crystal & symmetry & system & functional & average volume per atom [Å^3/atom] \\
\hline
D022-Mn3Ga & I4/mmm & - & PBEsol & 11.9 \\
La$_2$NiAg & R3m & - & PET-OMat-S (machine-learned potential) & 28.0 \\
Ba6ZrSe8 & Fm-3m & - & optB88-vdW & 37.6 \\
Pt2Ge & I4/mmm & - & LDA & 16.1 \\
LaYO$_4$ & P1 & - & MACE-MPA-0 (machine-learned potential) & 14.6 \\
TiNb$_2$Mo$_3$ & Cmm2 & - & HSE06 & 16.3 \\
TiPtAuLi & I$\bar{4}$m2 & - & PBEsol & 14.8 \\
TaNb$_2$V$_2$N$_5$ & P3m1 & - & optB88-vdW & 10.1 \\
CsRbAgSb & P2$_1$/m & - & r2SCAN+rVV10 & 38.7 \\
ordered NaSbS$_{0.5}$TeSe$_{0.5}$ & P1 & - & PET-OMAD-S (machine-learned potential) & 28.9 \\
ordered In$_{0.4}$Al$_{0.6}$As & I$\bar{4}$m2 & - & r2SCANh & 24.8 \\
cubic perovskite cesium calcium chloride & - & - & LDA & 28.9 \\
MgTiF6 & Fm-3m & - & PET-MAD-S 1.6 (machine-learned potential) & 14.2 \\
ordered PtNiGe$_{0.5}$Si$_{0.5}$ & P4mm & - & HSE06 & 13.0 \\
ordered Mg$_{0.4}$Zn$_{0.6}$Se$_{0.8}$Te$_{0.2}$ & R3m & uniaxial [1$\bar{1}$00] strain of -1.2% & PBEsol & 24.9 \\
CaLaAuIn & F$\bar{4}$3m & - & SOGGA & 26.2 \\